DFT results

KSr$_2$Nb$_3$O$_9$ [P$\bar{3}$m1] / r2SCAN meta-GGA / absorption of a small sphere in water (400 to 700 nm) 2.4 μm²/μm³ / absorption of a small sphere in water (700 to 1350 nm) 51 μm²/μm³
Pd$_6$InBi [P4/mmm] / r2SCAN meta-GGA / states at the Fermi level per eV per atom of its element (Pd 4d) 0.13 / states at the Fermi level per eV per atom of its element (In 5s) 0.098 / states at the Fermi level per eV per atom of its element (In 5p) 0.060 / states at the Fermi level per eV per atom of its element (Bi 6s) 0.003 / states at the Fermi level per eV per atom of its element (Bi 6p) 0.16
Cs$_2$Ag$_2$PbBr$_6$ [C2/m] / r2SCAN+rVV10 shifted to the HSE06 gap / onset of direct absorption at 1 per μm 3.10 eV / calculated onset above band gap 0.16 eV / onset of direct absorption at 10 per μm 3.60 eV / direct absorption at 589 nm 0.00 per μm / efficiency of an ideal solar cell 0.5 μm thick by direct absorption 3.2 %
Fe<sub>6</sub>O<sub>34</sub>P<sub>8</sub>Rb<sub>7</sub>Sm [P-1] / r2SCAN+U / shear modulus 25.0 GPa / Young's modulus 64.6 GPa / Poisson ratio 0.29 / density 3.75 g/cm³ / hydrostatic bulk modulus 50.6 GPa / universal anisotropy index 1.1